Simulation summary

When Ca on Ga's site in ZnInGaO4 in R3m is calculated with DFT (r2SCAN), the number of unpaired electrons (q = 0) is 1 and the number of unpaired electrons (q = -1) is 0.0.